DFT-r2SCAN gives Fe2SeTe in P-6m2 a net spin moment of 1.38 Bohr magnetons per atom.

DFT-PBE gives CoNi2Cu in P2/m (-1.2% biaxial strain in the (010) plane) a net spin moment of 0.67 Bohr magnetons per atom.

DFT-PBE predicts that MnAu2 in I4/mmm has a net spin moment of 1.35 Bohr magnetons per atom. In the lab, it shows a saturation moment per atom of 1.16 μB (in a saturating field, field-induced ferromagnetic state, above 20 kOe).

DFT-PBEsol predicts that the Fe-Co-Pd-Ni compound Fe₅Co₂Pd₂Ni in Amm2, No. 38 has a net spin moment of 1.85 Bohr magnetons per atom.

DFT-PBEsol predicts that Ge1 Nb1 O8 Si1 Ti1 in I-4m2, No. 119 has a net spin moment of 0.08 Bohr magnetons per atom.

PBE+U gives the sodium indium chromium oxide Na₂InCrO₄ in C2/m, No. 12 (biaxially strained by +1.5% in the (001) plane) a net spin moment of 0.38 Bohr magnetons per atom.

DFT-PBE predicts that the barium lead ruthenium oxide BaPbRu₂O₆ in I-42m, No. 121 has a net spin moment of 0.38 Bohr magnetons per atom.

DFT (LDA) predicts that As1 Br1 Mn1 Zn1 in P3m1, No. 156 (P = 4 GPa) has a net spin moment of 1.09 Bohr magnetons per atom.

SCAN gives the lead vanadium oxide PbVO₃ in P4mm, No. 99 (ferromagnetic order) a net spin moment of 0.20 Bohr magnetons per atom.

PBE+U gives the vanadium tin oxide VSnO₄ in Cmmm, No. 65 (+3.6% shear deformation between [100] and [001]) a net spin moment of 0.17 Bohr magnetons per atom.

DFT-PBE predicts that the Nb-Cr-Fe compound Nb₂CrFe in P4/mmm, No. 123 has a net spin moment of 0.13 Bohr magnetons per atom.

DFT-PBEsol predicts that double perovskite Ba₂CoMoO₆ (biaxially strained by -2% in the (001) plane) has a net spin moment of 0.30 Bohr magnetons per atom.

DFT-PBEsol predicts that the Fe-Pt-Ni compound FePt₃Ni₂ in P2/m, No. 10 has a net spin moment of 0.86 Bohr magnetons per atom.

DFT (LDA) gives rock-salt CrN in Fm-3m (remark: not the ground state) a net spin moment of 0.63 Bohr magnetons per atom.

DFT-r2SCAN gives FeSb3 in Im-3 a net spin moment of 0.25 Bohr magnetons per atom.

SCAN gives Mn in Im-3m (at 6 GPa) (remark: doubtful) a net spin moment of 0.87 Bohr magnetons per atom.